Computed values

compound  space group  method  bulk modulus [GPa]
Co2NiGe3  Cmmm, No. 65  r2SCAN meta-GGA  171
NaSbO3·H2O  C2/m, No. 12  r2SCAN+rVV10  68